formula	case	method	remark	result
bare copper (111) substrate	band of the bend of CH bonded to two C (mixed with the bend of CH bonded to two C and Cu; the 7th highest in wavenumber of 8 such; one mode per cell) at the reacting site after the step aniline → NHPh* + H* (aniline dissociates at a bond to H), simulation cell of 0.9 nm²	rev-vdW-DF2	not checked against measurements; the product may have lower forms	IR band intensity per simulation cell (electric field along the surface normal) 0.3 km/mol
β-Si3N4(0001) with surface densities of 6.0 nm⁻² for NH2 and 6.0 nm⁻² for NH	band of the bend of CH bonded to two C and Ru (mixed with the C-C stretch of CH bonded to two C and Ru; the highest in wavenumber of 4 such; 2 modes per cell) at the reacting site after the step N-H* + RuCp2 → N-Ru(C5H5)* + CpH, simulation cell of 1.5 nm²	PBEsol	not checked against measurements; the product may have lower forms; rough, from few k-points	in-plane IR intensity per cell (x + y) 1.1 km/mol
clean Si0.5Ge0.5(001) with the 2×1 reconstruction	band of the rock of AsH2 bonded to Si (one mode per cell) at the reacting site after the step AsH3(g) → AsH2* + H* (at the two atoms of one dimer (bare Si and bare Si)), simulation cell of 2.5 nm²	r²SCAN+rVV10	not checked against measurements; the product may have lower forms	IR band intensity per simulation cell (electric field along the surface normal) 2.4 km/mol
α-cristobalite SiO2(101) with 4.9 single silanols per nm²	band of the bend of OH bonded to Hf and Si (one mode per cell) at the reacting site after the step O-HfI3* + H2S → O-HfI2(SH)* + HI (earlier: HfI4 binds at O-H and loses I as HI), 1.6 nm² cell	PBEsol	not checked against measurements; the product may have lower forms; rough, from few k-points	in-plane IR intensity per cell (x + y) 110 km/mol